DFT results

Task: estimate the PBEsol ΔSCF on r2SCAN+rVV10 geometries result for a surface O atom (bonded to 3 Ti; level with the adsorbate-free surface's top heavy atom) beside reacted N2O (split into N2 (with no bond to the surface) and O (on Ti)) on TiN(111) with a mixed O/OH termination (O:OH = 2:1) filling all sites of the next N layer (surface coverage 1.08 nm⁻²) (remark: its lab check passed, but had no case like this; an idealized termination; other products may be lower).
Answer: core-level O 1s binding energy (from the Fermi level, calibrated to one measured line) 530.43 eV

Task: estimate the LDA result for layered hexagonal phase of AlN with a lutetium cation fraction of 16.7%, constrained to stay flat (0 GPa, Al$_{40}$Lu$_8$N$_{48}$ quasirandom supercell, single configuration) (remark: not checked against measurements).
Answer: energy relative to the wurtzite phase 159.4 meV per formula unit

Q: What does optB88-vdW//r2SCAN+rVV10 give for the reaction [C4H9O3P]H* + MoCl5 → [C4H9O3P]MoCl4* + HCl at a full inhibitor layer of butylphosphonic acid (bound by BuPO3H2 + OH* → PC4H10O3* + H2O; 3.4 per nm²) on a-TiO$_2$ with an OH site density of 4.1 sites/nm² (A = 1.46 nm² per cell) (remark: not checked against measurements; from a constrained structure, not a true saddle; one patch of a glass that a learned potential made; the products lie above the transition state)?
A: The transition-state energy (relative to the separated reactants) is -0.44 eV.

Q: What does DD-PBE0 on HSE06 geometries give for the vacancy-N pair (V$_{\mathrm{Zn}}$–N$_{\mathrm{O}}$) in ZnO (zinc oxide) (charge 0, spin 1/2, about C1 symmetry, nucleus: Zn with 3 O at 1.96 to 2.02 Å and 1 N at 1.99 Å, 1.99 Å from the atom with the most spin) (remark: this charge is never the stable one; the sign means little, as η is near 1)?
A: The quadrupole coupling eQVzz/h of ⁶⁷Zn is -17.9 MHz.

Task: estimate the r2SCAN result for H at an interstitial site (H$_{\mathrm{i}}$) in ZrO$_2$ (zirconium oxide) (space group P4$_2$/nmc, tetragonal).
Answer: distance from the H atom to its nearest neighbour, O (charge +1) 1.03 Å

Task: estimate the r2SCAN+rVV10 on rev-vdW-DF2 geometries result for an ordered monolayer of the phosphonic acid C12H27O3P (R-PO(OH)2 → RPO3H* + ½ H2, R = dodecyl) on bare W(110) surface (3.54 molecules per square nanometre, with 1 in the computational cell) (remark: not checked against measurements).
Answer: reaction energy per molecule (from the uncoated surface and the gas, negative if favourable) -3.78 eV and work function of the uncoated surface 5.02 eV

Task: estimate the scalar-relativistic MP2 result for a two-atom system of uncharged Cr and As in free space (most stable electronic state found, E = 0 for the dissociated atoms) (remark: not checked against measurements).
Answer: interaction energy (0.4 Å apart) 2609.8 eV, interaction energy (0.45 Å apart) 1806.8 eV, interaction energy (0.5 Å apart) 1287.2 eV, interaction energy (0.6 Å apart) 711.3 eV, interaction energy (0.7 Å apart) 428.1 eV and interaction energy (0.8 Å apart) 266.5 eV

Task: estimate the scalar-relativistic r2SCAN result for a two-atom system of uncharged Cd and Ba in free space (lowest-lying state found, unrestricted orbitals) (remark: spin-contaminated, so the true ground state's may differ).
Answer: net number of unpaired spins (0.6 Å apart) 0.00 and net number of unpaired spins (3.5 Å apart) 0.00